Ni4Cu4GaAl7 (space group P-43m), neutral Cu vacancy, Cu-rich
functional: r2SCAN
defect formation energy: 0.13 eV

Mo3Ni20B6(20-1) (space group C2/m, no. 12), no spin
functional: r2SCAN
vacuum work function: 4.92 eV

AcTe3 (space group Cmcm)
functional: vdW-DF-cx
ΔHf: -1.10 eV/atom

K2SrAl4Si4 (space group I4/mmm, no. 139)
functional: r2SCAN
volume per atom: 22.9 Å^3/atom

Ag2UW2O10 (space group Pnma, no. 62)
functional: r2SCAN
formation energy of a surface O vacancy: 3.33 eV

Sr4Bi6O13 (space group Amm2, no. 38), no spin
functional: HSE06
calculated energy gap: 3.17 eV

B2SeS (space group P21/m)
functional: the study of doping limits (r2SCAN+rVV10, against HSE06's band edges)
lowest Fermi level attainable by p-type doping, referenced to the VBM: -1.75 eV
upper limit of the Fermi level under n-type doping, measured down from the CBM: 0.29 eV

CuBe2GaTe4 (space group I-4, no. 82)
functional: DD-RSH-CAM with spin-orbit coupling
calculated energy gap: 1.57 eV

Ba20Ca20Mg19Si3P38 (space group Cm, no. 8)
functional: LAK
ΔHf: -1.15 eV/atom

Ta3V2BeSi3 (space group Pnma, no. 62), dilute Cu impurity
functional: r2SCAN
Cu solution energy E_sol: -0.28 eV
solution enthalpy ΔH_sol of Cu at the solid solubility limit: -0.18 eV
misfit volume of Cu: 2.4 Å³
ΔH_sol(saturation) − ΔH_sol(elemental reference): 0.10 eV

NiPtSi2 (space group P21/m), dilute P solute
functional: r2SCAN
P solution energy E_sol: 0.09 eV
solution enthalpy ΔH_sol of P at the solid solubility limit: 0.78 eV
misfit volume of P: 0.2 Å³
ΔH_sol(saturation) − ΔH_sol(elemental reference): 0.69 eV

Rb3Ta3W13S32 (space group P-6m2)
functional: r2SCAN+rVV10
ΔHf: -1.06 eV/atom